DFT results

hydrolysis of the Si–N bond in the silicon nitride cluster model Si(NH2)3-NHSiF3 by water in aqueous solution, pure water, 3 explicit water molecules added, via the associative pathway / PBE0-D3(BJ)/SMD//B3LYP-D4 (remark: this method missed its lab check; probably overstates the barrier, as another protonated group would leave first; ωB97M-V's Si-N barriers are far below those from measured etch rates) / Gibbs energy barrier at 25 °C (largest rise from the reactants or any minimum reached first, even off the path): 89.9 kJ/mol / log10 of the Eyring rate per bond in s⁻¹ (25 °C, in pure water): -2.9
amorphous SiO2 with 4.1 OH per nm², reaction O-H* + MoO2Cl2 → O-MoO2Cl* + HCl at a full inhibitor layer of CF3COOH (bound by CF3COOH + OH* → C2O2F3* + H2O; 3.4 per nm²), less one molecule per cell,, 1.45 nm² cell / r²SCAN+rVV10 (remark: one patch of a glass that a learned potential made; the slab has a lower form) / Bader charge of the reacting O atom at the transition state: -1.43 e / Bader charge of the reacting H atom at the transition state: 0.50 e / Bader charge of the reacting Mo atom at the transition state: 2.61 e / Bader charge of the reacting Cl atom at the transition state: -0.53 e